Computed values

At the B3LYP-D4/C-PCM with no outer waters level, [Al(C₆H₅O₇)(OH)(H₂O)₂]⁻(aq) (octahedral, singlet, ligand bound by 1 alcohol OH and 2 carboxyl O, protonated at coordinated alcohol O; ligand, in any protonation state: citrate) shows a distance from the most positive H to its bonded O atom of 0.972 angstrom, a ZPE correction of 478.7 kJ mol⁻¹ and a coordination number of Al of 6.
According to B3LYP-D4/C-PCM with no outer waters, [Ni(C₂H₃O₂)(H₂O)₅]⁺(aq) (octahedral, triplet, ligand bound by 1 carboxyl O; ligand, in any protonation state: acetate) has a distance from the most positive H to its bonded O atom of 0.971 angstrom, a ZPE correction of 459.9 kJ mol⁻¹ and a coordination number of Ni of 6.
According to B3LYP-D4/C-PCM with no outer waters, aqueous [Ga(C2O4)2(H2O)2]⁻ (octahedral, singlet, ligand bound by 4 carboxyl O; ligand, in any protonation state: oxalate) has a distance from the most positive H to its bonded O atom of 0.973 angstrom, a ZPE correction of 272.1 kJ mol⁻¹ and a coordination number of Ga of 6.
According to B3LYP-D4/C-PCM with no outer waters, aqueous [SnF(OH)3(H2O)2] (octahedral, singlet) has a distance from the most positive H to its bonded O atom of 0.973 angstrom, a ZPE correction of 233.1 kJ mol⁻¹ and a coordination number of Sn of 6.
According to B3LYP-D4/C-PCM with no outer waters, the aqueous [Ni(NH₃)(H₂O)₅]²⁺ ion (octahedral, triplet) has a distance from the most positive H to its bonded O atom of 0.971 angstrom, a ZPE correction of 424.2 kJ mol⁻¹ and a coordination number of Ni of 6.
According to B3LYP-D4/C-PCM with no outer waters, the aqueous [SnCl₃(OH)₃]²⁻ ion (octahedral, singlet) has a distance from the most positive H to its bonded O atom of 0.970 angstrom, a ZPE correction of 107.6 kJ mol⁻¹ and a coordination number of Sn of 6.
At the B3LYP-D4/C-PCM with no outer waters level, [Ca(C₆H₅O₇)(H₂O)₅]⁻(aq) (dodecahedral, singlet, ligand bound by 1 alcohol OH and 2 carboxyl O, protonated at coordinated alcohol O; ligand, in any protonation state: citrate) shows a distance from the most positive H to its bonded O atom of 0.970 angstrom, a ZPE correction of 622.0 kJ mol⁻¹ and a coordination number of Ca of 8.
According to B3LYP-D4/C-PCM with no outer waters, the [Sb(C₄H₄O₆)(OH)(H₂O)] species in an aqueous medium (seesaw, singlet, ligand bound by 1 alcohol O and 1 carboxyl O, protonated at alcohol O and carboxyl O; ligand, in any protonation state: L-tartrate) has a distance from the most positive H to its bonded O atom of 0.972 angstrom, a ZPE correction of 340.6 kJ mol⁻¹ and a coordination number of Sb of 4.
At the B3LYP-D4/C-PCM with no outer waters level, aqueous [MgCl(H2O)5]⁺ (octahedral, singlet) shows a distance from the most positive H to its bonded O atom of 0.971 angstrom, a ZPE correction of 319.7 kJ mol⁻¹ and a coordination number of Mg of 6.
At the B3LYP-D4/C-PCM with no outer waters level, aqueous [Si(C2H4NO2)(OH)5]²⁻ (octahedral, singlet, ligand bound by 1 amine N; ligand, in any protonation state: glycinate) shows a distance from the most positive H to its bonded O atom of 0.966 angstrom, a ZPE correction of 369.4 kJ mol⁻¹ and a coordination number of Si of 6.
According to B3LYP-D4/C-PCM with no outer waters, aqueous [Co(NH3)3(OH)(H2O)2]²⁺ (octahedral, singlet) has a distance from the most positive H to its bonded O atom of 0.973 angstrom, a ZPE correction of 486.1 kJ mol⁻¹ and a coordination number of Co of 6.
According to B3LYP-D4/C-PCM with no outer waters, the aqueous [TiF₂(H₂O)₄]²⁺ ion (octahedral, singlet) has a distance from the most positive H to its bonded O atom of 0.976 angstrom, a ZPE correction of 273.3 kJ mol⁻¹ and a coordination number of Ti of 6.
At the B3LYP-D4/C-PCM with no outer waters level, [NiI(H₂O)₅]⁺(aq) (octahedral, triplet) shows a distance from the most positive H to its bonded O atom of 0.972 angstrom, a ZPE correction of 325.8 kJ mol⁻¹ and a coordination number of Ni of 6.
According to B3LYP-D4/C-PCM with no outer waters, the [CrF₂(H₂O)₃] species in an aqueous medium (square pyramidal, quintet) has a distance from the most positive H to its bonded O atom of 0.971 angstrom, a ZPE correction of 197.3 kJ mol⁻¹ and a coordination number of Cr of 5.
At the B3LYP-D4/C-PCM with no outer waters level, C₉H₈NO⁺ in water (singlet, protonated at phenolic O and ring N; ligand, in any protonation state: 8-hydroxyquinolinate) shows a distance from the most positive H to its bonded O atom of 0.972 angstrom and a ZPE correction of 403.4 kJ mol⁻¹.
At the B3LYP-D4/C-PCM with no outer waters level, the aqueous [Zn(NH₃)₃(H₂O)₃]²⁺ ion (distorted octahedral, singlet) shows a distance from the most positive H to its bonded O atom of 0.970 angstrom, a ZPE correction of 487.3 kJ mol⁻¹ and a coordination number of Zn of 6.
At the B3LYP-D4/C-PCM with no outer waters level, the aqueous [TiOCl₃(OH)]²⁻ ion (distorted square pyramidal, singlet) shows a distance from the most positive H to its bonded O atom of 0.969 angstrom, a ZPE correction of 48.6 kJ mol⁻¹ and a coordination number of Ti of 5.
At the B3LYP-D4/C-PCM with no outer waters level, the [Si(C₂H₂O₃)(OH)₂(H₂O)] species in an aqueous medium (trigonal bipyramidal, singlet, ligand bound by 1 alcohol O and 1 carboxyl O; ligand, in any protonation state: glycolate) shows a distance from the most positive H to its bonded O atom of 0.974 angstrom, a ZPE correction of 266.4 kJ mol⁻¹ and a coordination number of Si of 5.
According to B3LYP-D4/C-PCM with no outer waters, the [Bi(C₃H₄N₂)(H₂O)₇]3+ cation in aqueous media (dodecahedral, singlet, ligand bound by 1 ring N, protonated at ring N; ligand, in any protonation state: pyrazole) has a distance from the most positive H to its bonded O atom of 0.972 angstrom, a ZPE correction of 635.5 kJ mol⁻¹ and a coordination number of Bi of 8.
According to B3LYP-D4/C-PCM with no outer waters, [Fe(HP₂O₇)(OH)(H₂O)₃]⁻(aq) (octahedral, sextet, ligand bound by 2 phosphoryl O, protonated at phosphoryl O; ligand, in any protonation state: pyrophosphate) has a distance from the most positive H to its bonded O atom of 0.971 angstrom, a ZPE correction of 339.0 kJ mol⁻¹ and a coordination number of Fe of 6.
At the B3LYP-D4/C-PCM with no outer waters level, the [RuF₃(OH)(H₂O)₂] species in an aqueous medium (octahedral, triplet) shows a distance from the most positive H to its bonded O atom of 0.974 angstrom, a ZPE correction of 186.6 kJ mol⁻¹ and a coordination number of Ru of 6.
At the B3LYP-D4/C-PCM with no outer waters level, the [MoCl₅(H₂O)] species in an aqueous medium (octahedral, doublet) shows a distance from the most positive H to its bonded O atom of 0.974 angstrom, a ZPE correction of 81.9 kJ mol⁻¹ and a coordination number of Mo of 6.
At the B3LYP-D4/C-PCM with no outer waters level, the aqueous [Zn(C₂H₈N₂)₂(H₂O)₂]²⁺ ion (octahedral, singlet, ligand bound by 4 amine N; ligand, in any protonation state: ethylenediamine) shows a distance from the most positive H to its bonded O atom of 0.970 angstrom, a ZPE correction of 728.9 kJ mol⁻¹ and a coordination number of Zn of 6.
At the B3LYP-D4/C-PCM with no outer waters level, the [TiO(CHO₂)(OH)(H₂O)₃] species in an aqueous medium (distorted octahedral, singlet, ligand bound by 1 carboxyl O; ligand, in any protonation state: formate) shows a distance from the most positive H to its bonded O atom of 0.972 angstrom, a ZPE correction of 299.0 kJ mol⁻¹ and a coordination number of Ti of 6.